| Crystal | Case | Theory | Remark | log10 of the number of barrier crossings per second per free site from the gas at 1 Torr, 300 °C | log10 of the number of barrier crossings per second per free site from the gas at 1 Torr, 400 °C | log10 of the number of barrier crossings per second per free site from the gas at 1 Torr, 500 °C |
|---|---|---|---|---|---|---|
| chlorine-passivated germanium (111) surface | reaction H(g) + Cl* → HCl(g) (abstraction by a radical) at a surface Ge atom, lateral cell area of 1.25 nm² | transition-state theory on HSE06-D3(BJ)//r2SCAN+rVV10 with a ωB97M-V cluster correction | r2SCAN+rVV10 missed its lab check on barriers | 4.0 | 4.4 | 4.6 |